* monoclinic AgO: HSE06 energy of formation 0.1 eV per atom [lab value: formation enthalpy = -5.8 kcal/mol for Ag2O2 (298 K)]
* Ca4Ga5As in Pmc2_1, without spin polarization: r2SCAN energy of formation -0.8 eV per atom
* YCoC in P4_2/mmc: r2SCAN energy of formation -0.4 eV per atom
* TaNbO4 in I4_1md: r2SCAN energy of formation -2.8 eV per atom
* Cd2CoO4 in Fd-3m: r²SCAN+U energy of formation -1.0 eV per atom
* VO2F in P1: r²SCANh energy of formation -2.6 eV per atom
* GeV2O7 in Cmmm: r²SCAN+rVV10 energy of formation -2.1 eV per atom
* MgZrFe4 in F-43m: PBEsol energy of formation -0.2 eV per atom
* TaTcOsGe in F-43m: r²SCAN+rVV10 energy of formation -0.3 eV per atom
* LaY2GaO6 in Pna2_1: r2SCAN energy of formation -3.4 eV per atom
* CsKNaSb in P-3m1: HSEsol energy of formation -0.5 eV per atom
* YAl3Se6 in P1: r²SCAN+rVV10 energy of formation -1.3 eV per atom
* Ti6MnGe in Cmc21: r2SCAN energy of formation -0.2 eV per atom
* SrYSnSb3 in P21/m: r2SCAN energy of formation -0.8 eV per atom
* double perovskite Ca2FeSbO6: r²SCAN+U energy of formation -2.5 eV per atom
* BaNi2TiO6 in C2/m: r²SCAN+U energy of formation -2.2 eV per atom